DFT results

gaseous Ti(C5Me5)(NMe2)3
functional: PBE0-D3(BJ)
dipole moment: 0.92 D
HOMO energy: -5.13 eV
computed HOMO-LUMO gap: 4.41 eV
zero-point energy: 1231.6 kJ/mol
standard entropy at 298 K: 723 J/(mol K)
harmonic wavenumber of the strongest infrared band: 2969 cm-1

gaseous ZnCl(dmae), name: chloro(2-dimethylaminoethoxo)zinc
functional: ωB97M-V without VV10//ωB97X-D3(BJ)
dipole moment: 5.60 D